Task: estimate the r2SCAN+U result for Rb2HgNpBr6 (R3, rhombohedral).
Answer: V/N 45.4 A^3/atom